Simulation summary

Formula; Space group; System; Functional; Remark; Result
scandium zirconium antimonide (Sc5ZrSb6); C2/m; neutral vacancy on the Sc sublattice (site 2 of 3), 48-atom cell; r2SCAN; -; "average outward breathing displacement of the defect's nearest neighbours -0.039 angstrom; maximum displacement of a host atom from its unrelaxed position 0.049 angstrom"
intermetallic VW2; I4/mmm; Ti incorporated on the vanadium sublattice, 1 in 9; r²SCAN+rVV10; -; substitutional energy 0.34 eV
yttrium hafnium phosphide (Y5HfP6); C2/m; As incorporated on the P sublattice (site 1 of 2), 1 in 18; MS-B86bl; -; D(E) averaged from about 0.4 eV below to about 0.4 eV above EF 0.175 states/eV per atom
Nb5WC3N3; P3m1; O incorporated on the N sublattice (site 2 of 3), 1 in 12; r2SCAN; -; substitutional energy -0.95 eV
Ti3PdNi2; P4/mmm; (110) surface, 7.9 Å film; EAM (force field); -; specific surface energy 1.57 J/m²
scandium sulfide (Sc4S3); Cmmm; neutral vacancy on the Sc sublattice (4-fold site), 28-atom cell; PBEsol; -; D(E) averaged from about 0.4 eV below to about 0.4 eV above EF 0.534 states/eV per atom
intermetallic Au2Cu3InSn6; R-3; -; PET-OMat-S (machine-learned potential); -; minimum optical phonon frequency ω_min at the Γ point (imaginary modes negative) 24.19 cm⁻¹
Zr6Mo3W; Amm2; -; PET-MAD-S 1.6 (machine-learned potential); -; incompressibility 93 GPa
Ta2WMoO11; R3m; sheet, 1 layer; optB88-vdW; -; theoretical Eg^dir 2.690 eV
Heusler TiPd2Al; -; (110)-oriented surface, 6.6 Å film; SevenNet-l3i5 (machine-learned potential); -; specific surface energy 1.29 J/m²
RuSeTe; P2_1/c; -; LAK; doubtful: it includes the strain energy of another functional's geometry; ΔHf -0.38 eV per atom
rubidium zinc iodide (RbZnI3); C2/m; (001)-oriented surface, 5.8 Å film; HSEsol; -; theoretical Eg^dir 4.740 eV
CsHgBrI2; P21/m; (100) surface, 7.8 Å film; MACE-MPA-0 (machine-learned potential); -; specific surface energy 0.06 J/m²
intermetallic PtNi8; I4/mmm; (100)-oriented surface, 11.2 Å film; PBEsol; -; workfunction 4.66 eV
VNbO4; C2/m; (110) surface, 3.7 Å film; PBEsol; -; specific surface energy 0.65 J/m²
ordered InP0.6As0.4; R-3m; (11-20)-oriented surface, 5.8 Å film; r2SCAN; -; "mean nearest-neighbour distance 2.596 angstrom; slab thickness d between the centres of the outermost atoms 4.965 angstrom; shortest nearest-neighbor distance 2.174 angstrom"
layered perovskite distrontium ruthenate; I4/mmm; P incorporated on the Ru sublattice, 1 in 5; LDA; doubtful: the average over energy may be far from the value at the Fermi level itself, and can even change the other way; D(E) averaged from about 0.4 eV below to about 0.4 eV above EF 0.384 states/eV per atom
yttrium indium nitride (Y2InN); Cmcm; (001)-oriented surface, 7.2 Å film; r2SCAN; -; workfunction 3.00 eV
intermetallic Ti12AgZn3; P4/mmm; Au incorporated on the Zn sublattice (site 2 of 2), 1 in 6; MS0; -; D(E) averaged from about 0.4 eV below to about 0.4 eV above EF 1.229 states/eV per atom
vanadium tantalum oxide (VTaO4); I4_1md; neutral vacancy on the Ta sublattice, 36-atom cell; PBEsol; -; "D(E) averaged from about 0.4 eV below to about 0.4 eV above EF 0.305 states/eV per atom; spin polarization around the Fermi energy 86.99 %; M_tot per cell 7 μB; highest spin moment of any atom 1.403 μB"
calcium nitride chloride (Ca2NCl); P6_3/mmc; (11-20)-oriented surface, 3.6 Å film; PBEsol; -; ionization energy 2.73 eV
Nb6C3N; R3; neutral C on the N site, 40-atom cell, from the pure elements; MS-PBEl; doubtful: it includes the strain energy of another functional's geometry; energy of formation 1.02 eV
orthorhombic CaGe2O5; -; Fe incorporated on the Ge sublattice (6-fold site), 1 in 8; TPSSh; doubtful: the run may have ended in a false, metastable or unconverged electronic or spin state; "M_tot per cell 2 μB; highest spin moment of any atom 1.853 μB"
sodium cadmium germanide (Na6CdGe2); C2/m; -; PBEsol; -; D(E) averaged from about 0.4 eV below to about 0.4 eV above EF 0.193 states/eV per atom
ordered LiCdP0.5Sb0.5; R3m; neutral vacancy on the Li sublattice (4-fold site), 24-atom cell, from the pure elements; PET-OMat-S (machine-learned potential); -; energy of formation 1.34 eV
Cu2Al2S3Se; C2; Co substituting for Cu, 1 in 8; r²SCAN+rVV10; -; substitutional energy 0.63 eV
Co2C; Pnnm; (001) surface, 7.1 Å film; PET-OMat-S (machine-learned potential); -; specific surface energy 2.50 J/m²
intermetallic PdNiSn; -; thin film exposing the (010) face, about 9 Å thick (on the ordered crystal's own axes), with Au for the outermost Pd; vdW-DF-cx; -; D(E) averaged from about 0.2 eV below to about 0.2 eV above EF 0.462 states/eV per atom
NaLiO2; P63/mmc; -; SCAN+rVV10; -; hole conductivity effective mass (directional harmonic mean) 1.552 m₀
intermetallic MnFeAl2; Fm-3m; (110)-oriented surface, 4.1 Å film; PBEsol; -; specific surface energy 1.91 J/m²
NaTaOCl4; C2/m; sheet, 1 layer; optB88-vdW; -; ionization energy 7.82 eV
EuFe4Sb12; Im-3; Cr substituting for Fe, 1 in 8; MS0; "not the ground state; doubtful"; "D(E) averaged from about 0.4 eV below to about 0.4 eV above EF 0.405 states/eV per atom; spin polarization around the Fermi energy 74.92 %; M_tot per cell 14 μB; highest spin moment of any atom 6.630 μB"